According to r²SCAN+rVV10, the reaction N-H* + Sn(NMe2)4 → N-Sn(NMe2)3* + HNMe2 (first ligand exchange) on Si(100)-(2×1) fully terminated by H–Si–Si–NH2 dimers, all oriented the same way along the row (lateral cell size 1.18 nm²) has a H-N distance at the transition state (a bond that the reaction forms) of 1.31 Å, a Sn-N distance at the transition state (a bond that the reaction forms) of 2.40 Å, a N-H distance at the transition state (a bond that the reaction breaks) of 1.31 Å, a Sn-N distance at the transition state (a bond that the reaction breaks) of 2.15 Å and a lower bound on the transition state's imaginary frequency of 1222 cm-1.